We ran r2SCAN meta-GGA on an O vacancy with added H near the interface of amorphous Al2O3 on bixbyite In2O3(001) (4.7 Å into the bixbyite In2O3 from interface 1) (remark: one site in one model; not checked against measurements) and found that its binding energy (positive if bound) relative to interstitial H 7.3 Å into the bixbyite In2O3 (Fermi level at the CBM of bixbyite In2O3) is 0.24 eV.